Computed values

Crystal & Space group & Functional & Result \\
\hline
TiFe$_{3}$ & Fm$\bar{3}$m, cubic & PBEsol & e-ph-limited resistivity at 300 K, minimised over current direction 21.56 μΩ-cm; average current spin polarisation with electron–phonon scattering alone -62 %; absolute value of the average spin polarisation of the phonon-limited current 62 %; maximum spin polarization of the phonon-limited current over all directions 62 % \\
Hf$_{2}$SnC (hafnium tin carbide) & R$\bar{3}$m, rhombohedral & PBEsol & e-ph-limited resistivity at 300 K, minimised over current direction 17.09 μΩ-cm; ratio of the largest to the smallest principal resistivity 3.17; phonon contribution to the electrical resistivity at 77 K (Ziman formula) 3.83 μΩ-cm; relative temperature coefficient of the electron-phonon resistivity, d(ln ρ)/dT, at 300 K 0.37 % per K; electron momentum relaxation time at 300 K (Drude model) 8.4 fs; plasma frequency (PBEsol) 5.14 eV \\
Ca$_{2}$Pd$_{3}$Be & R$\bar{3}$m, rhombohedral & PBEsol & e-ph-limited resistivity at 300 K, minimised over current direction 9.13 μΩ-cm; ratio of the largest to the smallest principal resistivity 1.67; phonon contribution to the electrical resistivity at 77 K (Ziman formula) 1.78 μΩ-cm; relative temperature coefficient of the electron-phonon resistivity, d(ln ρ)/dT, at 300 K 0.381 % per K; electron momentum relaxation time at 300 K (Drude model) 23.2 fs; plasma frequency (PBEsol) 4.11 eV \\
LiBaAuBiP & P4/nmm, tetragonal & r2SCAN & e-ph-limited resistivity at 300 K, minimised over current direction 27.04 μΩ-cm; ratio of the largest to the smallest principal resistivity 33.45; phonon-limited resistivity at 77 K from the Ziman formula (r2SCAN) 9.25 μΩ-cm; r2SCAN relative temperature coefficient of the electron-phonon resistivity, d(ln ρ)/dT, at 300 K 0.34 % per K; Drude momentum relaxation time at T = 300 K calculated with r²SCAN 7.5 fs; plasma energy ħω_p (r2SCAN) 4.04 eV \\
Ti$_{2}$InC & P6$_{3}$/mmc, hexagonal & r2SCAN & e-ph-limited resistivity at 300 K, minimised over current direction 8.74 μΩ-cm; ratio of the largest to the smallest principal resistivity 4.82; phonon-limited resistivity at 77 K from the Ziman formula (r2SCAN) 1.05 μΩ-cm; r2SCAN relative temperature coefficient of the electron-phonon resistivity, d(ln ρ)/dT, at 300 K 0.43 % per K; Drude momentum relaxation time at T = 300 K calculated with r²SCAN 31.4 fs; plasma energy ħω_p (r2SCAN) 3.62 eV \\
NaPd$_{3}$HgS$_{2}$ & R$\bar{3}$m, rhombohedral & PBEsol & e-ph-limited resistivity at 300 K, minimised over current direction 7.45 μΩ-cm; ratio of the largest to the smallest principal resistivity 14.18 \\
Ti2KCO2 & P-3m1 & r2SCAN & e-ph-limited resistivity at 300 K, minimised over current direction 23.18 μΩ-cm; ratio of the largest to the smallest principal resistivity 87.62; phonon-limited resistivity at 77 K from the Ziman formula (r2SCAN) 1.87 μΩ-cm; r2SCAN relative temperature coefficient of the electron-phonon resistivity, d(ln ρ)/dT, at 300 K 0.464 % per K; Drude momentum relaxation time at T = 300 K calculated with r²SCAN 10.1 fs; plasma energy ħω_p (r2SCAN) 3.74 eV \\
ZrSnTe & P4/nmm, tetragonal & r2SCAN & e-ph-limited resistivity at 300 K, minimised over current direction 26.59 μΩ-cm; ratio of the largest to the smallest principal resistivity 8.45; phonon-limited resistivity at 77 K from the Ziman formula (r2SCAN) 6.14 μΩ-cm; r2SCAN relative temperature coefficient of the electron-phonon resistivity, d(ln ρ)/dT, at 300 K 0.36 % per K; Drude momentum relaxation time at T = 300 K calculated with r²SCAN 27.9 fs; plasma energy ħω_p (r2SCAN) 2.16 eV \\